Au3InBiSb [Cmmm], 1 + 1 superlattice by DFT-r2SCAN => average distance from Bi to its 6 nearest neighbors 2.892 angstrom